Calculated properties

HfZr2N3 (Cm)
functional: PET-OMAD-S (machine-learned potential)
average volume per atom: 11.6 A^3/atom